We ran ωB97M-V//r²SCAN+rVV10 on RuCp2 adsorbed on bare β-Ga2O3(010) (coverage 0.73 per nm², intact) (remark: not checked against measurements; the surface is metastable, as it has a lower form) and found that its adsorption energy, defined as E(adsorbate/surface) − E(surface) − E(free adsorbate) is -1.22 eV.
When one Fe atom on defect-free freestanding single-layer InSe is calculated with HSE06+rVV10 on r²SCAN+rVV10 geometries (remark: not checked against measurements; may not be converged; assumes that the spin changes freely), the through-sheet diffusion barrier from the deepest site is 1.02 eV.
We ran RPBE on the vacancy-mediated jump of one Ru solute atom into an adjacent vacant Rh site in rhodium metal (Rh) in Fm-3m (migration path of 2.69 Å, initial-to-final site vector (0, 0.5, 0.5) in crystal coordinates) (remark: not checked against measurements; not relaxed in its magnetic state) and found that its saddle-point energy relative to the initial state is 2.06 eV.
When KAg2 in P63/mmc (r2SCAN structure) is calculated with LAK + Boltzmann transport with a constant relaxation time (remark: the same calculation in r2SCAN missed its lab check on Hall coefficients for a constant mean free path), the ordinary low-field Hall coefficient R_H for B ∥ a at 295 K (negative for electrons) is -1.66 ×10⁻¹⁰ m³/C, the R_H (ordinary, B → 0, B ∥ c, T = 295 K, negative if electron-like) is -2.54 ×10⁻¹⁰ m³/C and the orientationally averaged weak-field ordinary Hall coefficient at 295 K is -1.96 ×10⁻¹⁰ m³/C.
We ran r²SCAN+rVV10 on the band of the Ru-B stretch of B bonded to two Cl and three Ru (mixed with the skeletal bend at B bonded to two Cl and three Ru; one mode per cell) at the reacting site after the step BCl3 → BCl2* + Cl* on clean (0001) surface of ruthenium (slab model with a cell area of 1.0 nm²) (remark: such values missed their lab check in r2SCAN+rVV10; the product may have lower forms) and found that its wave number (harmonic) is 417 cm⁻¹.
When gaseous Ni(EtCp)F (name: (ethylcyclopentadienyl)fluoronickel) is calculated with r²SCAN-D4//ωB97X-D3(BJ) (remark: not checked against measurements; the double hybrid and the other functionals disagree), the EA_v is 0.87 eV, the adiabatic electron affinity EA_ad is 1.06 eV and the vertical electron detachment energy of the anion is 1.64 eV.
When InMe3 adsorbed on fluorinated monoclinic HfO2(-111), with 18.3 F per nm² (coverage 0.76 per nm², reacted: split into InC2H6 (on F) and CH3 (on Hf), 1 In-C bond opened) is calculated with HSE06-D3//r²SCAN+rVV10 (remark: not checked against measurements; the surface is metastable, as it has a lower form; other products may be lower), the reactive chemisorption energy, gas-phase reference (negative = exothermic) is -1.66 eV.
We ran RPBE on La1 Pd2 Si2 in I4/mmm (remark: not checked against measurements) and found that its λ is 0.392, its λ_tr along the a axis is 0.469, its λ_tr along the c axis is 0.369 and its Allen-Dynes logarithmic average phonon frequency is 14.6 meV.
We ran GGA-PBEsol on Si-substituted Hf0.5Zr0.5O2 (monoclinic, P21/c) with a Si cation fraction of 6.25% (coherent with the (001) plane of the polar phase at -1% biaxial strain, in its own most stable orientation, one SQS supercell (Hf15Zr15Si2O64)) (remark: not checked against measurements; the monoclinic phase is strongly distorted) and found that its shortest edge length of the pseudo-cubic unit cell is 4.968 angstrom, its intermediate edge length of the pseudocubic cell is 5.230 angstrom and its largest of the three pseudocubic cell lengths is 5.363 angstrom.
We ran r²SCAN on molybdenum (Mo) in Im-3m (constant hydrostatic P = 4 GPa, tension ∥ [111], other σ_ij relaxed, σ and ε referenced to the state under P alone) and found that its volume change at 1% tensile strain is 0.3 %, its volume change at 2.5% tensile strain is 0.9 %, its volume change at 5% tensile strain is 1.7 %, its volume change at 7.5% tensile strain is 2.6 %, its volume change at 10% tensile strain is 3.5 % and its volume change at 12.5% tensile strain is 4.3 %.
When the gas-phase protolysis Mo(N(CH3)2)4 + CH3OH → Mo(N(CH3)2)3(CH3O) + HN(CH3)2 is calculated with PBE0-D3(BJ)//ωB97X-D3(BJ) (remark: the same calculation in ωB97M-V missed its lab check on activation energies), the Δ‡H at 298 K (singlet PES, referenced to separated reactants) is 10.6 kJ/mol.
When the Σ17 (410)[001] symmetric tilt grain boundary in rock-salt TiC is calculated with r²SCAN, the r_max of interstitial sites (site centre to nearest nucleus) is 2.10 angstrom.
When the recoil ejection of F from the surface of fluorinated MgO(111), with 13.1 bridging F per nm² (kick along the outward normal to the F atom, which has 3 F-Mg bonds to the surface and is outermost, 0.91 nm² cell at 0 K, one trajectory after a recoil of 9.176 eV) is calculated with r²SCAN molecular dynamics (remark: the fragment may still share charge with the slab where its flight was stopped), the atomic-sphere magnetic moment of the F at t = 5.68 fs is 0.00 μB, the atomic-sphere magnetic moment of the F at t = 11.91 fs is 0.00 μB, the atomic-sphere magnetic moment of the F at t = 17.83 fs is 0.00 μB, the atomic-sphere magnetic moment of the F at t = 26.1 fs is 0.00 μB, the atomic-sphere magnetic moment of the F at t = 35.95 fs is 0.00 μB and the atomic-sphere magnetic moment of the F at t = 45.47 fs is 0.32 μB.
When the reaction 3 CoSi(s) + CoCp(CO)2(g) → 2 Co2Si(s) + SiO2(s) + 23/4 C(s) + 5/4 CH4(g) is calculated with r²SCAN+rVV10//rev-vdW-DF2 (remark: this method missed its lab check, putting depositions too far uphill), the electronic energy change of the reaction, ΔE is -7.79 eV, the Gibbs free energy of reaction at 200 °C and 1 bar partial pressure of each gas is -7.34 eV, the Gibbs free energy of reaction at 300 °C and 1 bar partial pressure of each gas is -7.25 eV and the Gibbs free energy of reaction at 400 °C and 1 bar partial pressure of each gas is -7.15 eV.
We ran ωB97X-D3(BJ) on gaseous RuEt(CO)2⁺ (singlet, cation of: dicarbonyl(ethyl)ruthenium) and found that its Hirshfeld charge q(Ru) is 0.56 e, its q_Hirshfeld(Et) is 0.22 e and its Hirshfeld charge q(CO) of each carbonyl ligand is 0.11 e.
We ran r²SCAN with semicore states on an O atom (bonded to 1 In, 1 Ga and 2 Zn at 1.85 to 2.53 Å) in InGaZnO4 (amorphous) (defect-free, melt-quenched sample 8) (remark: such values missed their lab check; a learned potential made the glass) and found that its C_Q (e²qQ/h) of ¹⁷O is -2.85 MHz.